orthorhombic CrOCl in Pmmn by r²SCAN with spin–orbit coupling => magnetic anisotropy energy density 0.12 MJ/m³, MCA energy 0.037 meV per magnetic atom
hexagonal Ti3Cr2Si3 in P63/mcm by r²SCAN with spin–orbit coupling => magnetic anisotropy energy density 0.062 MJ/m³, MCA energy 0.021 meV per magnetic atom
hexagonal YCo3Ga2 in P6/mmm by r²SCAN with spin–orbit coupling => magnetic anisotropy energy density -0.23 MJ/m³, MCA energy -0.043 meV per magnetic atom
tetragonal Fe2CoPt in P4/mmm by r²SCAN with spin–orbit coupling => magnetic anisotropy energy density -2.31 MJ/m³, MCA energy -0.24 meV per magnetic atom
Sc6Co2Sn in Immm by r²SCAN with spin–orbit coupling => magnetic anisotropy energy density 0.0037 MJ/m³, MCA energy 0.0042 meV per magnetic atom
Mn2Rh9Ir in P4/mmm by r²SCAN with spin–orbit coupling => magnetic anisotropy energy density -0.27 MJ/m³, MCA energy -0.14 meV per magnetic atom
tetragonal CmVO4 in I41/amd by r²SCAN with spin–orbit coupling => magnetic anisotropy energy density 2.20 MJ/m³, MCA energy 1.2 meV per magnetic atom
CuFeS2 in I-42d by r²SCAN with spin–orbit coupling => magnetic anisotropy energy density 0.20 MJ/m³, MCA energy 0.089 meV per magnetic atom
tetragonal MnPd7Sb2 in I4/mmm by r²SCAN with spin–orbit coupling => magnetic anisotropy energy density -0.14 MJ/m³, MCA energy -0.15 meV per magnetic atom
monoclinic Li2CoCrO4 in P2/m by r²SCAN with spin–orbit coupling => magnetic anisotropy energy density 0.056 MJ/m³, MCA energy 0.023 meV per magnetic atom
tetragonal Ca2Mn3CuGe4 in P-4m2 by r²SCAN with spin–orbit coupling => magnetic anisotropy energy density 0.15 MJ/m³, MCA energy 0.057 meV per magnetic atom, magnetocrystalline anisotropy field μ₀H_A 1.5 T
tetragonal CaMnSi in P4/nmm by r²SCAN with spin–orbit coupling => magnetic anisotropy energy density 0.28 MJ/m³
tetragonal CoRh2Ga3 in P4/mmm by r²SCAN with spin–orbit coupling => magnetic anisotropy energy density 0.040 MJ/m³, MCA energy 0.019 meV per magnetic atom
orthorhombic Fe13Zn3 in Amm2 by r²SCAN with spin–orbit coupling => magnetic anisotropy energy density 0.035 MJ/m³, MCA energy 0.0033 meV per magnetic atom
orthorhombic Fe3Pd3Pt2 in Pmmm by r²SCAN with spin–orbit coupling => magnetic anisotropy energy density 1.33 MJ/m³, MCA energy 0.31 meV per magnetic atom, magnetocrystalline anisotropy field μ₀H_A 2.8 T, dimensionless magnetic hardness (κ) 1.07, theoretical maximum energy product 289 kJ/m³
tetragonal ScFeNi2C in P4/mmm by r²SCAN with spin–orbit coupling => magnetic anisotropy energy density 0.22 MJ/m³, MCA energy 0.077 meV per magnetic atom
Cr2RuN in R3m by r²SCAN with spin–orbit coupling => magnetic anisotropy energy density 0.14 MJ/m³, MCA energy 0.019 meV per magnetic atom
orthorhombic Cr2RhIr in Cmmm by r²SCAN with spin–orbit coupling => magnetic anisotropy energy density 3.14 MJ/m³, MCA energy 0.53 meV per magnetic atom
tetragonal MnCu5Ga2 in P4/mmm by r²SCAN with spin–orbit coupling => magnetic anisotropy energy density 0.030 MJ/m³, MCA energy 0.019 meV per magnetic atom
PdV4S8 in P63/mmc by r²SCAN with spin–orbit coupling => magnetic anisotropy energy density -0.087 MJ/m³, MCA energy -0.12 meV per magnetic atom
TiVMn2 in P4/mmm by r²SCAN with spin–orbit coupling => magnetic anisotropy energy density -0.028 MJ/m³, MCA energy -0.0032 meV per magnetic atom
tetragonal Ni12Zn3Ga in P4/mmm by r²SCAN with spin–orbit coupling => magnetic anisotropy energy density -0.084 MJ/m³, MCA energy -0.0077 meV per magnetic atom
tetragonal V5Ni4Pd in P4/mmm by r²SCAN with spin–orbit coupling => magnetic anisotropy energy density 0.062 MJ/m³, MCA energy 0.0095 meV per magnetic atom
tetragonal Fe2RhSi in P4mm by r²SCAN with spin–orbit coupling => magnetic anisotropy energy density 0.27 MJ/m³, MCA energy 0.041 meV per magnetic atom, magnetocrystalline anisotropy field μ₀H_A 0.55 T, dimensionless magnetic hardness (κ) 0.47, theoretical maximum energy product 304 kJ/m³